We ran LDA on r2SCAN+rVV10 geometries on a free-standing HfO2 slab (parent phase: monoclinic P21/c, orientation: (001), cation layers: 6) (2×1 cell, bare, 1 Nb on Hf sites and 1 N on O sites per 53 Å² cell, dopants in the second cation layer) (remark: the same calculation in r2SCAN+rVV10 missed its lab check) and found that its segregation energy from the film center, negative if favorable is -0.077 eV per Nb.